Calculations on the aqueous conversion of [Zr(NO2)(OH)3(H2O)2] (distorted octahedral, singlet, ligand bound by 1 O) to [Zr(NO2)(OH)3(H2O)] (octahedral, singlet, ligand bound by 2 O) (balanced by liquid water; ligand, in any protonation state: nitrite) with ωB97M-V/SMD//B3LYP-D4 with no outer waters (remark: not checked against measurements) yield a Gibbs energy change under standard-state conditions at 25 °C of -2.1 kJ mol⁻¹.
Calculations on gaseous ZrCl4(PMe3) (name: tetrachloro(trimethylphosphine)zirconium) with PBE0-D3(BJ)//ωB97X-D3(BJ) (remark: not checked against measurements) yield a vertical ionization energy of 9.15 eV, an adiabatic ionisation energy of 8.28 eV, a vertical electron affinity (VEA) of 0.86 eV, an adiabatic electron affinity EA_ad of 1.28 eV and a vertical detachment energy of the anion of 1.66 eV.
Calculations on the protolytic elimination of HI from HfI₄ + N₂H₄ to form Hf(NH₂NH)I₃ in the gas phase with PBE0-D3(BJ)//ωB97X-D3(BJ) (remark: the same calculation in ωB97M-V missed its lab check on activation energies; the saddle lies below the separated products) yield a H(TS) − H(separated reactants) at 298 K on the singlet (S = 0) surface of -17.7 kJ mol⁻¹.
With ωB97M-V//r²SCAN+rVV10, we obtain for the ligand transfer F* + AlCl(CH3)2 → Cl* + AlF(CH3)2, which hands Cl to a top Al atom (originally bonded to 4 F and 2 O) on AlOF in amorphous form (1.39 nm² cell) (remark: r2SCAN+rVV10 missed its lab check on barriers; a higher saddle may lie on the way; a lower path may exist; one site of one small amorphous model; the barrier may be largely the molecule's release from another site; the starting site has a lower form) a ΔE‡ relative to the adsorbed state of 1.68 eV, an apparent activation barrier relative to the separated reactants of 0.00 eV, a reverse activation barrier relative to the adsorbed products of 1.96 eV and a largest cumulative energy rise from any state to a later one on the reaction and desorption pathway of 2.17 eV.
Calculations on the reaction Si-N + CH3OH → Si-OCH3 + H-N of one molecule with one Si-N bond in amorphous SiN:H network in which H makes up 20% of the atoms (Si₄₄N₆₂H₂₆ cell) (at one 1.74 Å bond picked as typical, with the attacked Si bonded to 1 H and 3 N, and the leaving N to 3 Si at angles of 111° and 126° to the bond) with rev-vdW-DF2 on r²SCAN+rVV10 geometries (remark: barely checked against measurements; the glass is a bond-switching model; probably about 0.2 eV too low, to judge by coupled cluster on molecules; the attacked bond doesn't fully break) yield a TS energy (relative to the isolated molecule and bare glass) of 2.62 eV and an activation energy relative to the molecule's lowest-energy state next to the bond of 1.07 eV.
Calculations on an In atom (neighbours O at 2.07, 2.10, 2.15, 2.19, 2.32 and 2.39 Å; nearest metal In at 3.20 Å; 3.29 Å from the defect) at interstitial H (charge 0; as H on metal; nearest metals Zn at 1.7 Å, Zn at 1.7 Å, Ga at 2.8 Å, In at 3.1 Å and In at 3.2 Å) in amorphous InGaZnO4 (cooled at 3 K/ps) with r2SCAN meta-GGA (remark: a learned potential made the glass; the structure isn't a minimum in HSE06; this method's Ga and In couplings were 30 to 70% too small in two measured radicals; the isotropic part lacks core polarization; this form is never the stable one in HSE06) yield a ¹¹⁵In Fermi contact hyperfine coupling of -36.2 MHz, a principal hyperfine parameter Aii of ¹¹⁵In (smallest in magnitude) of -34.6 MHz, a principal value of A(¹¹⁵In) with the second-largest magnitude of -36.2 MHz and a ¹¹⁵In A-tensor principal value (largest by absolute value) of -37.7 MHz.
With CCSD(T)//PBE0-D3(BJ), we obtain for the gas-phase reaction As(OiPr)3 + H2O → As(OH)(OiPr)2 + iPrOH (remark: not checked against measurements; the barrier from the reactants' complex may be much higher) a single-step enthalpy barrier at 298 K from separated reactants of 103.1 kJ mol⁻¹.
Calculations on Cl⁺ fragment ion production via e⁻ + CuCl(NH₃) → Cu(NH₃) + Cl⁺ + 2e⁻ in the gas phase with B2GP-PLYP-D3(BJ)//ωB97X-D3(BJ) (remark: not checked against measurements) yield a minimum energy thermochemically required for the reaction at 0 K of 17.87 eV.
With PBEsol with spin–orbit coupling + Boltzmann transport, we obtain for IrAl(110) (CsCl structure) roughened with 0.25 ML of native adatoms randomly placed on lattice sites (mean of 2 samples, 101 Å² surface cell) (remark: the same calculation in r2SCAN missed its lab check on pure metals; a wider cell would probably scatter more) a 1 − p, with p the Fuchs specularity parameter (0 for specular reflection) of 0.424, a one surface's contribution to (ρ − ρ0)d in a thick film, averaged over all current directions of 18.40 μΩ cm nm, a resistivity size-effect coefficient per surface, Δρ × t, thick-film limit, transport along [001] of 16.46 μΩ cm nm and a resistivity size-effect coefficient per surface, Δρ × t, thick-film limit, transport along [11̄0] of 20.26 μΩ cm nm.
Calculations on an Au-for-In substitution in zinc-blende InP (charge -2) with r2SCAN meta-GGA yield a d_Au–P (4 nearest P) of 2.44 Å and a longitudinal force constant ΦL(Au–P) for the 4 P atoms nearest to Au of 3.4 eV/Å².
Calculations on splitting of CHNC* into co-products CH* and CN* on the (111) face of iridium with RPBE//rev-vdW-DF2 yield a forward activation barrier from the adsorbed reactant of 0.89 eV.
Calculations on dissociative electron ionisation of an isolated TaCl₂Br₃ molecule into TaCl₂Br₂⁺, atomic bromine and 2 outgoing electrons with r²SCAN-D4//ωB97X-D3(BJ) (remark: not checked against measurements) yield a minimum energy thermochemically required for the reaction at 0 K of 9.94 eV.